Computed values

formula; system; theory; remark; result
adsorbed copper cluster of 2 atoms on clean IrO2(110); most stable isomer lying flat on the surface; r2SCAN+rVV10; the thin slab distorts; "d_min(Cu-Cu) in the cluster 2.46 angstrom; closest contact with a surface O atom 1.93 angstrom; Q_Bader of the cluster 0.94 e; cluster net spin magnetic moment from Hirshfeld analysis 0.0 μB; metal–support adhesion energy of the whole cluster, with the free cluster held in its adsorbed shape (positive if bound) 5.58 eV"
amorphous GaZnO_x (Ga/Zn = 1/5); O atom (neighbours Ga at 1.80 Å (which has 4 O), Ga at 1.82 Å (4 O), Zn at 1.96 Å (4 O)), defect-free, melt-quenched sample 1, broadened by 1 eV, energy scale aligned to the experimental peak of ZnO; r2SCAN with a full core hole; "not checked against measurements; a learned potential made the glass"; O K-edge XAS cross section at the maximum of the sole peak 1.23 Mb